First-principles data

Task: estimate the DFT-r2SCAN result for intermetallic Ca₂Pt₄AlSn₃ [P-4m2, #115].
Answer: imaginary part of the interband dielectric function at 0.5 eV 89, imaginary part of the interband dielectric function at 0.75 eV 69, imaginary part of the interband dielectric function at 1 eV 32, imaginary part of the interband dielectric function at 1.25 eV 22, imaginary part of the interband dielectric function at 1.5 eV 17 and imaginary part of the interband dielectric function at 2 eV 8.6

Task: estimate the DFT-r2SCAN result for intermetallic NbNi₃Al₂ [P4/mmm, #123].
Answer: imaginary part of the interband dielectric function at 3 eV 13 and imaginary part of the interband dielectric function at 5 eV 12

Q: What does DFT-r2SCAN give for the lanthanum scandium aluminum oxide La₂ScAlO [P4/mmm, #123]?
A: The imaginary part of the interband dielectric function at 3 eV is 9.8 and the imaginary part of the interband dielectric function at 5 eV is 5.2.

Task: estimate the DFT-r2SCAN result for Sc3ZrC2Sb2 [P3m1].
Answer: imaginary part of the interband dielectric function at 3 eV 10 and imaginary part of the interband dielectric function at 5 eV 8.9

Task: estimate the DFT-r2SCAN result for NiSbAs [Pmn2₁, #31].
Answer: imaginary part of the interband dielectric function at 0.5 eV 34, imaginary part of the interband dielectric function at 0.75 eV 22, imaginary part of the interband dielectric function at 1 eV 25, imaginary part of the interband dielectric function at 1.25 eV 26, imaginary part of the interband dielectric function at 1.5 eV 27 and imaginary part of the interband dielectric function at 2 eV 35

Q: What does DFT-r2SCAN give for intermetallic Ba₅Sn₄ [C2/m, #12]?
A: The imaginary part of the interband dielectric function at 3 eV is 11 and the imaginary part of the interband dielectric function at 5 eV is 5.5.

Task: estimate the DFT-r2SCAN result for the cobalt nickel phosphide CoNi₃P₂ [Ibam, #72].
Answer: imaginary part of the interband dielectric function at 3 eV 12 and imaginary part of the interband dielectric function at 5 eV 6.6

Task: estimate the DFT-r2SCAN result for LaMgNiGe2 [P4/nmm].
Answer: imaginary part of the interband dielectric function at 3 eV 12 and imaginary part of the interband dielectric function at 5 eV 9.7

Q: What does DFT-r2SCAN give for intermetallic Ti₅Co [P6₃/mmc, #194]?
A: The imaginary part of the interband dielectric function at 3 eV is 18 and the imaginary part of the interband dielectric function at 5 eV is 7.5.

Q: What does DFT-r2SCAN give for the barium vanadium phosphide BaV₂P₂ [I4/mmm, #139]?
A: The imaginary part of the interband dielectric function at 3 eV is 9.5 and the imaginary part of the interband dielectric function at 5 eV is 8.6.

Task: estimate the DFT-r2SCAN result for intermetallic Co₂ZnIn [Pmmm, #47].
Answer: imaginary part of the interband dielectric function at 3 eV 13 and imaginary part of the interband dielectric function at 5 eV 12

Task: estimate the DFT-r2SCAN result for intermetallic Sc₂Pd₂Zn₃ [C2/m, #12].
Answer: imaginary part of the interband dielectric function at 3 eV 9.3 and imaginary part of the interband dielectric function at 5 eV 8.0